First-principles data

HCOOH* → CHOH* + O* on Ru(0001) precovered with 4.9 C₂H₅/nm² (1.02 nm² cell) was studied in harmonic transition-state theory on rev-vdW-DF2 (remark: this method missed its lab check on clean surfaces' barriers; the layer rearranges into a higher form than its reference, and a lower one may exist; an adsorbed state may be short-lived; the layer has a lower arrangement that the search missed; the barrier may be too high, as the path starts above the reactants' lowest state; the search may have missed a lower arrangement of the layer), where its log10 kb (s⁻¹ per site, unit coverages) at 300 °C equals -0.9.
Within harmonic transition-state theory on RPBE//rev-vdW-DF2, Al(CH₃)₃F* → Al(CH₃)₂F* + CH₃* on Mo(321) is found to have a log10 kb (s⁻¹ per site, unit coverages) at 300 °C of 1.9.